Simulation summary

## bare α-Al2O3(1-102), ordered monolayer of the sulfonic acid C4H10O3S (R-SO3H → RSO3* + H*, R = butyl, H* on a surface anion), 2.74 molecules per nm², 2 per cell
BEEF-vdW on rev-vdW-DF2 geometries results
remark: this kind of calculation missed its lab check; such changes were mostly too negative
change in work function on coating (the step in the vacuum level, with no band bending): -0.27 eV

## bare rutile TiO2(110), ordered monolayer of the phosphonic acid C11H23O3P (R-PO(OH)2 → RPO3H* + H*, R = undec-10-enyl, H* on a surface anion), 3.49 molecules per nm², 2 per cell
BEEF-vdW on rev-vdW-DF2 geometries results
remark: this kind of calculation missed its lab check; sensitive to the slab's thickness; such changes were mostly too negative; protons moved, so the layer isn't quite the equation's product
change in work function on coating (the step in the vacuum level, with no band bending): -1.22 eV